DFT results

[PBEsol] Ta6WB7 (C2/m, #12): formation energy = -0.62 eV per atom
[PBEsol] CdZnS2 (P-4m2): formation energy = -0.71 eV per atom
[PBEsol] CuFeS2O8 (C2/m): formation energy = -1.26 eV per atom
[PBE] ZrTiN2 (P4/mmm): formation energy = -1.67 eV per atom
[r²SCAN+rVV10] Pt3S2Se4 (C2/m, #12) (remark: doubtful: it includes the strain energy of another functional's geometry): formation energy = -0.45 eV per atom
[PET-OMat-S (machine-learned potential)] HfMoSi (Pnma, #62): formation energy = -0.70 eV per atom
[PBEsol] YHF2 (P4/mmm): formation energy = -2.84 eV per atom
[MACE-MPA-0 (machine-learned potential)] CoNiAl5 (Cm, #8): formation energy = -0.23 eV per atom
[PBEsol] Ni2PdIn3 (Cmmm, #65): formation energy = -0.31 eV per atom
[PET-OMat-S (machine-learned potential)] RuCo (Cmmm, #65): formation energy = 0.39 eV per atom
[PBEsol] Na2Ca2AsSb (P4mm) (remark: doubtful: it includes the strain energy of another functional's geometry): formation energy = -0.69 eV per atom
[LAK] MoWO6 (P4mm, #99): formation energy = -2.28 eV per atom
[MACE-MPA-0 (machine-learned potential)] MgZr2N3Cl (P4/mmm, #123): formation energy = -1.47 eV per atom
[r²SCAN] K4SbVO6 (P3, #143): formation energy = -1.87 eV per atom
[PBE] Cu4SnSiO8 (F-43m, #216): formation energy = -1.06 eV per atom
[r²SCAN] Pt3Sb2Se2 (I213, #199) (remark: doubtful: it includes the strain energy of another functional's geometry): formation energy = -0.34 eV per atom
[PBEsol] B2 InRh: formation energy = -0.43 eV per atom
[PBE] TmSmFe4Co13 (R3m, #160): formation energy = -0.09 eV per atom
[r²SCAN] Ru4Ni4Ge3Si5 (Pm, #6): formation energy = -0.45 eV per atom
[PBEsol] PdRuSi2 (Pmc21, #26) (remark: doubtful: it includes the strain energy of another functional's geometry): formation energy = -0.66 eV per atom
[r²SCAN] PbHgSe2 (R-3m, #166): formation energy = -0.37 eV per atom
[PBE+U] Mg2Cr2Ta2O9 (C2/c, #15): formation energy = -2.91 eV per atom
[PBE] ScBiFe2O6 (R3, #146): formation energy = -1.78 eV per atom
[LDA] AlB2 (P6/mmm): formation energy = -0.07 eV per atom [measured: formation enthalpy -16 kcal/mol (298 K)]
[RPBE] NaAu2N (P4/mmm, #123): formation energy = 0.32 eV per atom
[r²SCAN+rVV10] NaTi3Se6 (P-3m1, #164) (remark: doubtful: it includes the strain energy of another functional's geometry): formation energy = -1.33 eV per atom
[r²SCAN+rVV10] InGa3Se4 (P3m1, #156): formation energy = -0.65 eV per atom
[SCAN] Sn3Si4C5Ge2 (Cm, #8) (remark: doubtful: it includes the strain energy of another functional's geometry): formation energy = 0.39 eV per atom
[PBEsol] In4TeSeS2 (Pm, #6): formation energy = -0.42 eV per atom
[PBEsol] Sr2ScNbO6 (Pmm2): formation energy = -3.19 eV per atom
[PBE] Mn6Cd2CN (P4/mmm, #123) (remark: doubtful): formation energy = -0.02 eV per atom
[MS2] Pb4Sn3Te7 (C2/m, #12) (remark: doubtful: it includes the strain energy of another functional's geometry): formation energy = -0.31 eV per atom